First-principles data

crystal, symmetry, system, method, remark, result
LiNbO3-type ZnSnO3, R3c, -0.75% biaxial strain in the (11-20) plane, HSE06, -, average volume per atom 11.2 Å^3/atom
RbLi₃Ga₄H₄ (rubidium lithium gallium hydride), Pm, -, SevenNet-0 (machine-learned potential), doubtful: it relaxed to a cell whose proportions differ from the given one's by over 8%, minimum optical phonon frequency ω_min at the Γ point (imaginary modes negative) -160.2 cm⁻¹
Zr3S2Se2Te2, P3m1, P3m1 order with 26% unlike pairs, r2SCAN+D3(BJ), -, formation energy from the elements -1.31 eV/atom
CH₇N₇O₄, Pc, under 1 GPa pressure, r2SCAN+D3(BJ), -, d_max from H to its first coordination shell 1.017 angstrom; relative change in volume ΔV/V0 -4.705 %
NiSe₂ (nickel selenide), P6₃mc, -, rVV10, -, compression modulus 56 GPa
RaPtCl₆ (radium platinum chloride), R3̄m, (0001)-plane biaxial strain: +0.75%, SG4, -, energy at which optical absorption first reaches 10 per micrometre 2.405 eV; reflectivity R(λ = 589 nm) 21.41 %; optical constant n at 589 nm 2.714; optical constant k at λ = 589 nm 0.137; optical constant n at 193 nm 1.787; optical constant k at λ = 193 nm 0.325
BaFeNiP₂O₈, R3, -, HSE06, -, calculated energy band gap 0.00 eV
intermetallic UHg₂, P6/mmm, "ε_biax = +3.6% in the (0001) plane, all other strains zero", MACE-MPA-0 (machine-learned potential), -, minimum optical phonon frequency ω_min at the Γ point (imaginary modes negative) 42.09 cm⁻¹
BaSrNH, Cm, +2% biaxial strain in the (010) plane, HSE06@PBE, -, calculated minimum vertical band gap 2.881 eV
Sr3In4O9, R32, -, WC, doubtful: it includes the strain energy of another functional's geometry, formation energy from the elements -2.13 eV/atom
Hf₄SnS₃Se₇, P3m1, -, rev-vdW-DF2, -, formation energy from the elements -1.23 eV/atom
BiTeF, P6₃mc, -, LDA, -, average volume per atom 25.4 Å^3/atom